DFT results

At the r2SCAN+rVV10 level, K3Ce3TiSe8 in #166 shows a modulus of the titanium nuclear quadrupole coupling e²Qq/h of 2.17 MHz and a maximum titanium nuclear quadrupole resonance (NQR) frequency of 0.465 MHz.
At the DFT (r2SCAN) level, Ba2GaSi in #11 shows a μ_Ga of 0.08 μ_B.
According to DFT (r2SCAN), Cu6MgOF11 in P1 has a Cu–O nearest-neighbor distance of 1.81 Å, a Cu–F nearest-neighbor distance of 1.92 Å and a Mg–F nearest-neighbor distance of 1.92 Å.
According to DFT (r2SCAN), Zr5RuRh4 in P4/mmm has an average volume per atom of 17.6 Å3/atom.
According to hybrid DFT (HSE06), Tl2In3Br5 in #12 has a theoretical direct band gap of 1.93 eV, a bandgap calculated with spin–orbit coupling (SOC) of 1.83 eV and a theoretical smallest direct gap including spin–orbit coupling (SOC) of 1.83 eV.
At the DFT (r2SCAN) level, Ca2RuSn3 in #194 shows a bandgap calculated with spin–orbit coupling (SOC) of 0.00 eV.
At the r2SCAN shifted to the HSE06 gap level, PaTiO4Cl in #12 shows a b-axis refractive index at 589 nm of 2.06, a refractive index n_c at 589 nm of 2.17 and an index of refraction for 589 nm light polarized perpendicular to the bc-plane of 2.21.
At the r2SCAN+rVV10 level, Ca2Cu in #62 shows a worst-axis ρ_0λ of 22.0 ×10⁻¹⁶ Ω m².
According to DFT (r2SCAN), svyatoslavite (CAS2) has a ΔE_f of -3.24 eV/atom. In experiments on CaAl2Si2O8 (P-1), the formation enthalpy is -4223.7 kJ/mol (298 K).
According to r2SCAN+rVV10, Cs4Pb3Cl10 in I4/mmm has a mean atoms-in-molecules (AIM) basin volume for Cs of 42.1 Å^3, a mean atoms-in-molecules (AIM) basin volume for Pb of 22.6 Å^3 and a mean atoms-in-molecules (AIM) basin volume for Cl of 36.4 Å^3.
At the r2SCAN+rVV10 level, ZrP2S7 in #70 shows a mean atoms-in-molecules (AIM) basin volume for Zr of 12.6 Å^3, a mean atoms-in-molecules (AIM) basin volume for P of 9.9 Å^3 and a mean atoms-in-molecules (AIM) basin volume for S of 27.5 Å^3.
According to DFT (r2SCAN), Mn2Ge in #194 has a ΔE_f of -0.15 eV/atom.
According to DFT (r2SCAN), Sr3IrN3 in #176 has a n(Ir 5d) per atom summed over filled states of 7.1, an iridium 5d band centre (filled states only, Fermi level at zero) of -4.25 eV, a n(N 2p) per atom summed over filled states of 4.4 and a nitrogen 2p band centre (filled states only, Fermi level at zero) of -3.59 eV.
According to DFT (r2SCAN), K3La3ZrO8 in #166 has an in-plane (ab) electron effective mass of 0.78 mₑ and a m_e* along c of 1.4 mₑ.
At the DFT (r2SCAN) level, Ba2Mg3Si4 in #12 shows a ⟨q_Bader⟩(Ba) of 1.17 e, a ⟨q_Bader⟩(Mg) of 1.48 e and a ⟨q_Bader⟩(Si) of -1.70 e.
According to hybrid DFT (HSE06), Eu2VO4(CO3) in #2 has a theoretical band gap of 0.13 eV.
According to r2SCAN+rVV10, HfP2Se6 in R3 has a density-of-states mass of conduction electrons of 4.9 mₑ, an electron effective density of states (Nc) at room temperature of 2.7e+20 per cm³, a ΔE to next CB of 0.40 eV, a hole effective mass of 1.7 mₑ, a m*_DOS,h of 5.3 mₑ and an effective density of states in the valence band at room temperature of 3e+20 per cm³.
According to DFT (r2SCAN), Sc6PtZn5 in #65 has a modulus of rigidity (G) of 50.9 GPa, an E of 129 GPa, a Poisson ratio of 0.26, a ρ of 6.00 g cm⁻³, a bulk modulus under hydrostatic loading of 91.2 GPa and a universal anisotropic index of 1.1.
At the DFT (r2SCAN) level, Ag5Au6Bi in Immm shows a volume-normalised absorption cross-section of a small spherical particle in water over 400–700 nm of 22 μm²/μm³ and a volume-normalised absorption cross-section of a small spherical particle in water over 700–1350 nm of 2.5 μm²/μm³.
At the DFT (r2SCAN) level, Ag2SnF6 in #14 shows a ΔE_f of -2.04 eV/atom.
At the r2SCAN+rVV10 level, calcium bismuthide in #164 shows a B/G of 2.26, a speed of sound (longitudinal) of 3.03 km s⁻¹, a transverse speed of sound of 1.60 km s⁻¹, a Debye sound velocity v_D of 1.78 km s⁻¹, a Debye temperature (Θ_D) of 162 K and a κ_min of 0.32 W/m·K.
At the r2SCAN+U level, Mn2InGaO6 in #146 shows a ΔE_hull of 48 meV/atom and a ρ of 6.04 g cm⁻³.
According to r2SCAN+rVV10, La6As2PSe3 in #12 has a volume-normalised absorption cross-section of a small spherical particle in water over 400–700 nm of 8.6 μm²/μm³ and a volume-normalised absorption cross-section of a small spherical particle in water over 700–1350 nm of 23 μm²/μm³.
At the DFT (r2SCAN) level, Tb2CuB8O16 in #14 shows a B–O nearest-neighbor distance of 1.34 Å, a Cu–O nearest-neighbor distance of 1.94 Å and a Tb–O nearest-neighbor distance of 2.29 Å.